Computed values

r2SCAN+rVV10 predicts that BeCdSi2P4 (I-42m) has a shear modulus of 56 GPa and a Young's modulus of 140 GPa. r2SCAN+U+rVV10 gives CrOF (Pmmn) a shear modulus of 62 GPa and a Young's modulus of 149 GPa. r2SCAN+rVV10 predicts that Hg2InBi5 (Cm) has a shear modulus of 8 GPa and a Young's modulus of 21 GPa. r²SCAN predicts that PrPd2Cu3 (Imm2) has a shear modulus of 36 GPa and a Young's modulus of 97 GPa.